TiAl3-type VPd₃, W substituting for vanadium, 20% W-doped by DFT-PBEsol => lattice parameter along the a axis 3.819 angstrom, c-axis length 7.753 angstrom, average nearest-neighbor distance at the 12-coordinate dopant site 2.717 angstrom, relative change in volume per atom 0.889 %
ZrO₂(100) in P4₂/nmc, film thickness 3.6 Å by DFT-PBEsol => electron affinity (EA) 2.64 eV; vs expt.: ZrO2 (phase not stated): electron affinity = 2.5 eV
TaW₂MoS₈ in P-6m2, N substituting for S (site 4 of 4), 1 out of 24 by PBE+D3(BJ) => density of states within about 0.4 eV of the Fermi energy 0.188 states/eV per atom
Sb₂SSeTe in R3m, sheet, 2-layer by PBE+D3(BJ) (remark: doubtful) => electron affinity (EA) 5.52 eV